Calculated properties

At the transition-state theory on ωB97M-V//r²SCAN+rVV10 level, the reaction Mo(PhEt)2 → Mo(PhEt)* + PhEt (Mo(PhEt)2 = bis(ethylbenzene)molybdenum) on (101)-oriented α-cristobalite SiO2 with surface Si–H species at an areal density of 4.9 nm⁻² (lateral cell area 1.63 nm², under 10 Pa of gas) (remark: r2SCAN+rVV10 missed its lab check on sticking probabilities; a lower path may exist; from a constrained structure, not a true saddle; with estimated vibrations) shows a base-10 logarithm of the per-site net rate in s⁻¹ at 150 °C, assuming no competing reactions of -21.4, a base-10 logarithm of the per-site net rate in s⁻¹ at 250 °C, assuming no competing reactions of -17.4, a base-10 logarithm of the per-site net rate in s⁻¹ at 350 °C, assuming no competing reactions of -14.6 and a base-10 logarithm of the per-site net rate in s⁻¹ at 450 °C, assuming no competing reactions of -12.6.
At the transition-state theory on r²SCAN+rVV10 level, the reaction F* + MoOCl4 → Cl* + MoOFCl3 on amorphous HfO2 bearing 6.7 fluorine atoms per square nanometer (lateral cell area 1.19 nm², under 10 Pa of gas) (remark: this method missed its lab check on sticking probabilities; one patch of a glass that a learned potential made; the slab has a lower form; with estimated vibrations) shows a base-10 logarithm of the per-site net rate in s⁻¹ at 150 °C, assuming no competing reactions of -2.0, a base-10 logarithm of the per-site net rate in s⁻¹ at 250 °C, assuming no competing reactions of 1.1, a base-10 logarithm of the per-site net rate in s⁻¹ at 350 °C, assuming no competing reactions of 2.0 and a base-10 logarithm of the per-site net rate in s⁻¹ at 450 °C, assuming no competing reactions of 1.7.
At the r²SCAN+rVV10 level, the reaction N-H* + Hf(NMe2)4 → N-Hf(NMe2)3* + HNMe2 (Hf(NMe2)4 = tetrakis(dimethylamido)hafnium) at a full inhibitor layer of (3-aminopropyl)triethoxysilane (bound by APTES → SiC9H22NO3* + H*; 1.7 per nm²) on amorphous Si3N4 with surface densities of 4.3 NH2 and 4.3 NH per nm² (1.16 nm² supercell) (remark: an unconfirmed saddle; one patch of a glass that a learned potential made; the reference layer relaxed to a lower form; the slab has a lower form) shows a shorter reacting H-N distance at the transition state of 1.20 Å, a transition-state H-N distance of the reacting pairs, longer of the two of 1.41 Å, a shorter reacting Hf-N distance at the transition state of 2.35 Å and a transition-state Hf-N distance of the reacting pairs, longer of the two of 2.36 Å.
At the rev-vdW-DF2//r²SCAN+rVV10 level, MoOCl4 adsorbed on bare (100) face of TiC (1.21 nm² supercell) (remark: not checked against measurements) shows an E_ads of the molecule (negative = bound) of -3.53 eV.
According to transition-state theory on rev-vdW-DF2//r²SCAN+rVV10, the reaction Mo(CO)6 → Mo(CO)5* + CO* at a full inhibitor layer of butanal (bound by butanal → C4H7O* + ½ H2; 5.6 per nm²), less one molecule per cell, on bare (100) face of TiN (lateral cell area 1.78 nm², under 10 Pa of gas) (remark: not checked against measurements; other bonds change too; the inhibitors move aside, over an unknown barrier; the product can fall back, so it assumes a further step that takes 1 s; with estimated vibrations) has a base-10 logarithm of the per-site net rate in s⁻¹ at 150 °C, assuming no competing reactions of -25.5, a base-10 logarithm of the per-site net rate in s⁻¹ at 250 °C, assuming no competing reactions of -23.7 and a base-10 logarithm of the per-site net rate in s⁻¹ at 350 °C, assuming no competing reactions of -22.4.
At the optB88-vdW//r²SCAN+rVV10 level, the reaction [C6H5N]H* + Ru(EtCp)2 → [C6H5N]Ru(EtCp)* + EtCpH (Ru(EtCp)2 = bis(ethylcyclopentadienyl)ruthenium) at a full inhibitor layer of aniline (bound by aniline + OH* → C6H6N* + H2O; 2.7 per nm²), less one molecule per cell, on amorphous MoO3 with 4.1 × 10¹⁴ OH/cm² (model of Mo native oxide) (1.46 nm² supercell) (remark: not checked against measurements; one patch of a glass that a learned potential made; other bonds change too) shows an energy of the separated products relative to the separated reactants of -0.44 eV.
At the transition-state theory on rev-vdW-DF2//r²SCAN+rVV10 level, tetrakis(dimethylamido)hafnium adsorbed on a full inhibitor layer of 1-octanethiol (bound by OctSH → C8H17S* + ½ H2; 5.7 per nm²) on Ru(0001) (clean surface) (lateral cell area 1.57 nm², under 10 Pa of gas) (remark: not checked against measurements; with estimated vibrations) shows a common logarithm of the fraction of sites occupied by the intact molecule at equilibrium at 250 °C, disregarding reactions of -11.8.
According to transition-state theory on r²SCAN+rVV10, Mo(C6H6)2 adsorbed on a full inhibitor layer of butanethiol (bound by BuSH → C4H9S* + ½ H2; 6.1 per nm²) on W(110) (clean surface) (lateral cell area 1.48 nm², under 10 Pa of gas) (remark: not checked against measurements; a structure isn't fully relaxed; with estimated vibrations) has a common logarithm of the fraction of sites occupied by the intact molecule at equilibrium at 250 °C, disregarding reactions of -8.6.